Computed values

[r2SCAN ΔSCF on r2SCAN+rVV10 geometries] bare RuAl(110) surface, surface Ru atom (bonded to H, 6 Al and 4 Ru, and to S of the adsorbate; 0.2 Å above the adsorbate-free surface's top heavy atom) beside reacted BuSH (split into C4H9S (on Ru) and H (on Ru)), surface coverage 1.00 nm⁻² (remark: its lab check passed, but had no case like this; other products may be lower): core-level Ru 3d5/2 binding-energy shift (relative to the substrate's own line) = 0.44 eV, initial-state part of the Ru 3d5/2 shift (relative to the substrate's own line) = 0.48 eV, final-state (screening) part of the Ru 3d5/2 shift (relative to the substrate's own line) = -0.04 eV